RPBE gives diffusion of the pair of substitutional Co and a vacancy on Ni sites along the Σ3 (111)[1-10] symmetric tilt grain boundary in CsCl-type NiAl (remark: not checked against measurements) an energy change on moving the defect from bulk NiAl to the boundary (negative if energetically favourable) of -0.17 eV.